{"formula": "the reaction MoOCl* → MoCl* + O* on Si-terminated tetragonal MoSi2(112)", "xc": "r2SCAN+rVV10//rev-vdW-DF2", "remark": "the same calculation in rev-vdW-DF2 missed its lab check", "transition-state energy relative to the adsorbed reactant [eV]": 1.19}
{"formula": "CHCH(O)CHCHC* fragmentation step giving CCHCHCHO* + CH* on an W(110) slab", "xc": "optB88-vdW//rev-vdW-DF2", "remark": "the same calculation in rev-vdW-DF2 missed its lab check", "transition-state energy relative to the adsorbed reactant [eV]": 0.37}
{"formula": "reaction Al(CH3CH(CH2)CH3)3* → Al(CH3CH(CH2)CH3)2* + CH3CH(CH2)CH3* on Al-terminated RuAl(100)", "xc": "RPBE//rev-vdW-DF2", "remark": "the reactant is unbound in this method, so this means little", "transition-state energy relative to the adsorbed reactant [eV]": 0.20}
{"formula": "the reaction Ir(Cp)* → Ir* + (Cp)* on Ir(111)", "xc": "rev-vdW-DF2", "remark": "this method missed its lab check; DFT didn't follow the whole path", "transition-state energy relative to the adsorbed reactant [eV]": 1.16}